First-principles data

Compound  Space group  Case  Method  Result
Nb1 Ru2 Ti1  P4/mmm, #123  (110) facet, 4.3 Å thick film  DFT-r2SCAN  surface energy 2.3 J/m2
Bi2 In3 La1  C2/c, #15  -  PET-OMat-S (machine-learned potential)  lowest optical phonon at the zone centre (negative if imaginary) 24.57 cm⁻¹